DFT results

Compound  Symmetry  System  Theory  Energy of adsorption Ead of nitrogen at the BEEF-vdW level [eV]
Ru2Y  Fd-3m  (111) slab  BEEF-vdW, on RPBE's structures  -0.95
DyMgCoNi3  R3m  (10-11) surface  BEEF-vdW, on RPBE's structures  -0.61